Task: estimate the r2SCAN meta-GGA result for a neutral Sc vacancy (site 1 of 3) in Sc3Ga2AlN6 (Cm) (36-atom cell, from the pure elements).
Answer: defect formation energy 9.5 eV

Q: What does r2SCAN meta-GGA give for a neutral N vacancy in ZrN (P63/mmc) (36-atom cell, Zr-rich) (remark: doubtful: it includes the strain energy of another functional's geometry)?
A: The defect formation energy is -0.1 eV.

Task: estimate the DFT-LDA result for a neutral vacancy on the Hf sublattice (3-fold site) in Hf₂SSeTe₂ (P3m1) (24-atom supercell, referenced to the pure elements) (remark: doubtful: it includes the strain energy of another functional's geometry).
Answer: defect formation energy 4.6 eV

Q: What does DFT (PBEsol) give for a neutral vacancy on the Re sublattice in VReB₄ (P6̄m2) (24-atom supercell, referenced to the pure elements)?
A: The defect formation energy is 6.7 eV.

Q: What does DFT (PBE) give for a neutral vacancy on the Ge sublattice (next to 2 S and 3 Se) in a sheet of Ge₄SSe₃ (32-atom supercell, referenced to the pure elements) (remark: doubtful: it includes the strain energy of another functional's geometry)?
A: The defect formation energy is 0.8 eV.

Q: What does DFT (PBEsol) give for a neutral vacancy on the Ga sublattice (site 1 of 5) in Ga₅AlP₆ (P3m1) (48-atom supercell, referenced to the pure elements) (remark: doubtful: it includes the strain energy of another functional's geometry)?
A: The defect formation energy is 4.2 eV.

Task: estimate the PBE+D3(BJ) result for a neutral vacancy on the S sublattice in β-NaS (P6₃/mmc) (in the sodium-rich limit, using a cell of 32 atoms) (remark: doubtful: it includes the strain energy of another functional's geometry).
Answer: defect formation energy -0.9 eV

Q: What does DFT (PBEsol) give for a neutral vacancy on the Nb sublattice in TaNbN₂ (P3̄m1) (32-atom supercell, referenced to the pure elements)?
A: The defect formation energy is 2.3 eV.